crystal & space group & system & method & remark & result \\
\hline
Rb2CdF2Cl2 & I4/mmm & - & r²SCAN & - & formation energy per atom -2.4 eV/atom \\
ordered In0.4Ga0.4Al0.2N & R3m, no. 160 & - & revPBE0 & - & calculated VBM–CBM gap 2.3 eV \\
In2Al2P3As & R3m & +3% biaxial strain in the (0001) plane, other dimensions held & PET-OMAD-S (machine-learned potential) & without LO-TO splitting & top zone-centre optical mode 411 cm-1 \\
YPd2CuGa2 & P-3m1, no. 164 & - & WC & - & calculated VBM–CBM gap 0.0 eV \\
Cd2HgTe3 & P-4m2, no. 115 & - & HSE & - & calculated VBM–CBM gap 0.9 eV \\
ordered Zr0.5Ti0.5ZnCuIn & P-4m2, no. 115 & - & SevenNet-0 (machine-learned potential) & doubtful: it relaxed to a cell whose proportions differ from the given one's by over 8% & formation energy per atom -0.2 eV/atom \\
BeZnTe2 & P-4m2 & - & r²SCAN & - & c-axis component of the lattice thermal conductivity tensor at 300 K 17.44 W/(m·K) \\
TiPS & P4/nmm, no. 129 & - & r²SCAN & - & DOS near EF (about ±0.2 eV) 0.463 states/eV per atom; direction-averaged Drude plasma frequency 4.247 eV; ωp (basal plane) 5.020 eV; Drude ħω_p (c-axis component) 1.928 eV; product of resistivity and electron mean free path, averaged over directions 13.66 10⁻¹⁶ Ω m²; basal-plane resistivity scaling figure of merit (ρ0λ) 10.18 10⁻¹⁶ Ω m² \\